Simulation summary

Nd₃PtCl₃ in I4₁32, no. 214, (110) slab by r2SCAN meta-GGA → adsorption energy of whole CH4 in r2SCAN -0.20 eV
InTh<sub>3</sub>Te<sub>2</sub> (0 1 0) surface in Cmcm by r2SCAN meta-GGA → adsorption energy of whole CH4 in r2SCAN -0.12 eV